Calculated properties

Q: What does DFT-PBEsol give for Mg2CdZn2O5 (space group R-3m)?
A: The electron effective mass is 0.23 m₀.

Task: estimate the DFT-r2SCAN result for Br1 I3 In1 K1 Rb2 (space group Pm).
Answer: electron effective mass 0.54 m₀

Task: estimate the DFT-r2SCAN result for Mg3 Pb1 Se4 (space group Pmmm).
Answer: electron effective mass 0.31 m₀

Task: estimate the DFT-PBEsol result for cadmium metastannate (space group Cmcm).
Answer: electron effective mass 0.14 m₀

Q: What does SG4 give for Ge3 Pb3 S2 Se2 Te2 (space group Cm) (remark: doubtful)?
A: The electron effective mass is 0.17 m₀.

Q: What does DFT (LDA) give for zinc metavanadate (space group Amm2)?
A: The electron effective mass is 1.46 m₀.

Task: estimate the TASK result for Cs1 Sb1 Zn1 (space group P-6m2).
Answer: electron effective mass 0.08 m₀

Task: estimate the DFT-HSE06 result for Pb5 Se2 Te4 Zn1 (space group P3m1).
Answer: electron effective mass 0.51 m₀

Q: What does DFT-PBEsol give for As3 Sb1 Si2 Zn2 (space group C2)?
A: The electron effective mass is 0.08 m₀.

Task: estimate the r2SCAN+D3(BJ) result for ordered AlP0.8Sb0.2 (space group Cm) (remark: doubtful).
Answer: electron effective mass 0.32 m₀

Task: estimate the DFT-PBEsol result for ordered AlAs0.5Sb0.5 (space group I-42d) (remark: doubtful).
Answer: electron effective mass 0.32 m₀

Q: What does HLE16 give for Li1 Na1 Se3 Zr1 (space group C2/m)?
A: The electron effective mass is 0.99 m₀.

Q: What does HLE17 give for Ca2 F2 Te1 (space group I4/mmm)?
A: The electron effective mass is 1.61 m₀.

Q: What does DFT-r2SCAN give for InSbS4 (space group C2/m) (remark: doubtful)?
A: The electron effective mass is 0.63 m₀.

Q: What does mBJ give for Li2 Na1 P2 Y1 (space group P-3m1)?
A: The electron effective mass is 0.55 m₀.

Q: What does DFT (LDA) give for Cd1 Cl6 Si1 (space group R-3)?
A: The electron effective mass is 0.44 m₀.

Task: estimate the TASK result for As3 Ga3 In1 Sb1 (space group Pm).
Answer: electron effective mass 0.05 m₀

Q: What does optB88-vdW give for Br1 Cl5 Sr3 (space group Amm2)?
A: The electron effective mass is 0.50 m₀.

Task: estimate the DFT (LDA) result for O6 Pb1 Sn1 Ti2 (space group I4mm) (remark: doubtful).
Answer: electron effective mass 0.98 m₀

Q: What does DFT-r2SCAN give for Ge1 Hf1 O8 Si1 Zr1 (space group I-4m2)?
A: The electron effective mass is 2.21 m₀.

Q: What does DFT-r2SCAN give for At1 Cl2 Li3 (space group Imm2)?
A: The electron effective mass is 0.40 m₀.

Task: estimate the DFT-PBEsol result for Al1 Rb1 Si1 (space group P-6m2).
Answer: electron effective mass 0.27 m₀

Task: estimate the r2SCAN+D3(BJ) result for F3 N1 Zn3 (space group Pm-3m).
Answer: electron effective mass 0.29 m₀

Q: What does rVV10 give for In1 S3 (space group P1)?
A: The electron effective mass is 0.38 m₀.

Q: What does r2SCAN+D3(BJ) give for Br3 Ca3 Sb1 (space group Pm-3m)?
A: The electron effective mass is 0.41 m₀.

Task: estimate the BLYP result for O5 Rb1 Sr2 Ta1 (space group Immm) (remark: doubtful).
Answer: electron effective mass 1.16 m₀

Task: estimate the DFT-r2SCAN result for ordered Ga0.8Al0.2N (space group I-4).
Answer: electron effective mass 0.21 m₀

Q: What does DFT-r2SCAN give for C2 K1 N2 Na1 (space group Pmc21) (remark: doubtful)?
A: The electron effective mass is 1.92 m₀.

Task: estimate the GFN1-xTB (tight binding) result for Be1 Br2 Cl2 Cu2 (space group Fmm2).
Answer: electron effective mass 0.34 m₀

Q: What does TASK give for Al1 B1 Ga1 P3 (space group P3m1)?
A: The electron effective mass is 0.35 m₀.

Task: estimate the DFT-r2SCAN result for Al1 In3 P3 Sb1 (space group Cm).
Answer: electron effective mass 0.10 m₀

Q: What does r2SCAN+D4 give for Na6OS2 (space group P-3m1)?
A: The electron effective mass is 0.30 m₀.